{"formula": "Cd4Al", "sg": "Immm", "xc": "SevenNet-l3i5 (machine-learned potential)", "remark": "doubtful: it relaxed to a cell whose proportions differ from the given one's by over 8%", "ΔEf [eV per atom]": 0.07}
{"formula": "ScY2P", "sg": "R-3m, No. 166", "xc": "optB88-vdW", "density of states within about 0.2 eV of the Fermi energy [states/eV per atom]": 1.566, "⟨vF⟩ [10⁵ m/s]": 1.608}